Calculated properties

| crystal | space group | system | theory | remark | result |
|---|---|---|---|---|---|
| surface reaction Ti(NH)Br3(ads) → Ti(HBr)NBr2(ads) on TiN(100) with N/Ti termination | - | - | optB88-vdW//rev-vdW-DF2 | this method puts whole depositions too far uphill; a bond is so stretched that an adsorbate may be little more than its pieces | reaction energy (each species adsorbed separately) 2.31 eV |
| amorphous In-Ga-Zn-O (In:Ga:Zn = 2:2:1) | - | Zn atom (bonded to 4 O; 2.75 Å from the defect) at interstitial H (charge -1; as H on metal; nearest metals Ga at 1.7 Å, Zn at 1.8 Å, Zn at 2.7 Å, Ga at 3.0 Å and Ga at 3.1 Å) | HSE06 on r2SCAN geometries | such values missed their lab check; a learned potential made the glass; usually not the lowest form at this charge; the sign means little, as η is near 1 | quadrupole coupling C_Q of ⁶⁷Zn -16.4 MHz |
| Al4W | Cm | r2SCAN-optimized geometry with lattice parameters c < a < b | hybrid DFT (HSE06) | - | mean Fermi velocity 4.22 ×10⁵ m/s |
| (101)-oriented α-cristobalite SiO2 with a single-silanol surface concentration of 4.9 × 10¹⁴ cm⁻² | - | C atom (in C4H9AlO; bonded to 3 H and C; one of 2 alike) of the adsorbed product of the step O-AlMe(OiPr)* + H → O-Al(OiPr)(CH2)* + H2 (earlier: AlMe2(OiPr) monomer binds at O-H and loses Me as CH4), surface coverage 0.61 nm⁻² | HSE06 ΔSCF on r2SCAN+rVV10 geometries | its lab check passed, but had no case like this; the product may have lower forms | core-level C 1s binding energy (from the vacuum level of the adsorbate-free surface, calibrated to one measured line) 289.91 eV |
| clean Ir(111) | - | S atom (in OS; bonded to O, and to 2 Ir of the surface) of reacted SOCl2 (split into OS (on Ir) and 2 × Cl (on Ir)), surface coverage 0.98 nm⁻² | RPBE ΔSCF on r2SCAN+rVV10 geometries | other products may be lower | core-level S 2p3/2 binding energy (from the Fermi level, calibrated to one measured line) 163.40 eV |
| the gas-phase dissociation BH2(vinyl)⁺ → BH2 + C2H3⁺ | - | - | ωB97M-V//ωB97X-D3(BJ) | not checked against measurements | dissociation energy at 0 K 3.68 eV |
| 6-layer stack of BN in Ab Bc Ab Bc Ab Bc stacking | - | stacking notation starts at the bottom, capitals mark anions | DFT (LDA) | not checked against measurements | mean electrostatic potential at layer 2's atoms minus layer 1's (from the bottom) 157.5 mV; mean electrostatic potential at layer 3's atoms minus layer 2's (from the bottom) -136.5 mV; mean electrostatic potential at layer 4's atoms minus layer 3's (from the bottom) 136.6 mV; mean electrostatic potential at layer 5's atoms minus layer 4's (from the bottom) -136.7 mV; mean electrostatic potential at layer 6's atoms minus layer 5's (from the bottom) 126.3 mV |
| clean Cu(111) | - | C atom (in C6H16NSi; bonded to 3 H and C; one of 4 alike) of reacted SiH3(NiPr2) (split into C6H16NSi (on Cu) and H (on Cu)), surface coverage 1.14 nm⁻² | RPBE ΔSCF on r2SCAN+rVV10 geometries | not checked against measurements; other products may be lower; the hole is probably overscreened in this small cell; a charge-transfer final state, so the main line may lie higher | core-level C 1s binding-energy shift (relative to C bonded to 3 H and C in gaseous SiH3(NiPr2), after adding the adsorbate-free surface's work function) -0.34 eV |